Computed values

Within r2SCAN, an O atom (bonded to 1 Ga and 3 Zn; 3.94 Å from the defect) at interstitial H (charge +1; as a hydroxyl; nearest metals Ga at 2.3 Å, Zn at 2.5 Å, Zn at 2.6 Å, Ga at 2.6 Å and Zn at 2.8 Å) in a-InGaZnO4 cooled at a rate of 270 × 10¹² K/s (remark: such values missed their lab check; a learned potential made the glass; includes a lasting rearrangement of the glass) is found to have a ¹⁷O quadrupole coupling constant (C_Q) of -2.91 MHz and a η (EFG) of 0.88. An O atom (bonded to 4 In; 2.70 Å from the defect) at interstitial H (charge -1; as H on metal; nearest metals In at 1.8 Å, In at 2.1 Å, Zn at 2.3 Å, In at 3.2 Å and In at 3.3 Å) in amorphous phase of In-Ga-Zn-O with 5:1:3 cation stoichiometry was studied in r2SCAN (remark: such values missed their lab check; a learned potential made the glass; usually not the lowest form at this charge; includes a lasting rearrangement of the glass), where its ¹⁷O quadrupole coupling constant (C_Q) equals 3.12 MHz and its η (EFG) equals 0.76. An O atom (bonded to 1 In, 1 Ga and 2 Zn; 3.19 Å from the defect) at interstitial H (charge -1; as H on metal; nearest metals Zn at 1.7 Å, Zn at 1.7 Å, In at 2.8 Å, Ga at 3.0 Å and Zn at 3.4 Å) in amorphous phase of In-Ga-Zn-O with 1:1:4 cation stoichiometry was studied in HSE06 on r²SCAN geometries (remark: such values missed their lab check; a learned potential made the glass; usually not the lowest form at this charge), where its ¹⁷O quadrupole coupling constant (C_Q) equals 3.22 MHz. An O atom (bonded to 3 In and 1 Zn; 3.61 Å from the defect) at an O vacancy holding two H (charge 0; as two H on metals; the missing O was bonded to 3 In; nearest metals In at 2.0 Å, In at 2.1 Å, In at 2.3 Å, In at 2.8 Å and In at 3.3 Å) in amorphous In-Zn-O with In:Zn = 5:1 was studied in r2SCAN (remark: such values missed their lab check; a learned potential made the glass), where its ¹⁷O quadrupole coupling constant (C_Q) equals -0.95 MHz and its η (EFG) equals 0.46. Within LAK on r²SCAN geometries, an O atom (bonded to 2 In and 2 Zn; 2.95 Å from the defect) at interstitial H (charge -1; as a hydroxyl; nearest metals Zn at 2.4 Å, In at 2.4 Å, In at 2.8 Å, Zn at 3.0 Å and In at 3.0 Å) in amorphous In-Zn-O with In:Zn = 1:2 (remark: such values missed their lab check; a learned potential made the glass; it may ionize in a larger cell; metals trap two of the electrons, and in HSE06 such forms are almost never as stable as charge +1; the sign means little, as η is near 1) is found to have a ¹⁷O quadrupole coupling constant (C_Q) of 1.13 MHz. An O atom (bonded to 1 In and 3 Zn at 1.89 to 2.22 Å) in amorphous In-Zn-O with In:Zn = 1:3 (sample 2, generated by quenching, no defect introduced) was studied in r²SCAN with semicore states (remark: such values missed their lab check; a learned potential made the glass), where its ¹⁷O quadrupole coupling constant (C_Q) equals 1.70 MHz. Within r2SCAN, an O atom (bonded to 2 In and 1 Zn at 2.00 to 2.11 Å) in amorphous In-Ga-Zn oxide (In:Ga:Zn = 2:1:1) (defect-free, quenched sample 1) (remark: such values missed their lab check; a learned potential made the glass; the sign means little, as η is near 1) is found to have a ¹⁷O quadrupole coupling constant (C_Q) of -2.66 MHz and a η (EFG) of 0.91. An O atom (bonded to 3 Zn; to 4 Zn without the defect; 1.71 Å from the defect) at interstitial H (charge +1; as a hydroxyl; nearest metals Zn at 2.4 Å, Zn at 2.4 Å, Zn at 2.6 Å, Zn at 2.8 Å and Zn at 2.8 Å) in amorphous Ga-Zn-O with Ga:Zn = 1:5 was studied in HSE06 on r²SCAN geometries (remark: such values missed their lab check; a learned potential made the glass; includes a lasting rearrangement of the glass), where its ¹⁷O quadrupole coupling constant (C_Q) equals 4.22 MHz. Within HSE06 on r²SCAN geometries, an O atom (bonded to 2 In, 1 Ga and 1 Zn; 2.90 Å from the defect) at an O vacancy holding two H (charge 0; as two H on metals; the missing O was bonded to 3 In; nearest metals In at 2.0 Å, In at 2.4 Å, In at 2.5 Å, In at 2.6 Å and In at 3.1 Å) in amorphous phase of In-Ga-Zn-O with 5:1:6 cation stoichiometry (remark: such values missed their lab check; a learned potential made the glass; includes a lasting rearrangement of the glass; the sign means little, as η is near 1) is found to have a ¹⁷O quadrupole coupling constant (C_Q) of -1.53 MHz. Within LAK on r²SCAN geometries, an O atom (neighbours In at 2.08 Å (which has 4 O), In at 2.10 Å (6 O), In at 2.12 Å (6 O); 3.67 Å from the defect) at interstitial H (charge -1; as H on metal; nearest metals In at 1.8 Å, Zn at 1.8 Å, In at 3.0 Å, Zn at 3.1 Å and Zn at 3.2 Å) in amorphous phase of In-Ga-Zn-O with 2:1:2 cation stoichiometry (remark: such values missed their lab check; a learned potential made the glass; usually not the lowest form at this charge) is found to have a ¹⁷O quadrupole coupling constant (C_Q) of 4.22 MHz and a η (EFG) of 0.46. An O atom (bonded to 1 In and 2 Ga at 1.84 to 2.17 Å) in amorphous In-Ga-Zn oxide (In:Ga:Zn = 2:2:1) (defect-free, quenched sample 7) was studied in HSE06 on r²SCAN geometries (remark: such values missed their lab check; a learned potential made the glass), where its ¹⁷O quadrupole coupling constant (C_Q) equals 5.58 MHz. Within r2SCAN, an O atom (neighbours Ga at 1.90 Å (which has 4 O), In at 2.10 Å (5 O), In at 2.22 Å (5 O), In at 2.32 Å (6 O); 2.71 Å from the defect) at an O vacancy holding one H (charge +1; as H on metal; the missing O was bonded to 3 In; nearest metals In at 2.1 Å, In at 2.3 Å, In at 2.4 Å, In at 2.9 Å and Zn at 3.2 Å) in amorphous phase of In-Ga-Zn-O with 10:1:1 cation stoichiometry (remark: such values missed their lab check; a learned potential made the glass) is found to have a ¹⁷O quadrupole coupling constant (C_Q) of 3.43 MHz and a η (EFG) of 0.11.